1. OsTiP (No. 157), neutral interstitial He, 27-atom cell, from the pure elements: PBEsol ΔEf 3.16 eV
2. Si4Ge3C (No. 215), neutral C self-interstitial, 32-atom cell, from the pure elements: PBEsol (remark: doubtful: it includes the strain energy of another functional's geometry) ΔEf 2.19 eV